Computed values

PBE0 run on Mn₂N₄RbTc (space group I4̄2m, no. 121) finished: enthalpy of formation = -0.10 eV per atom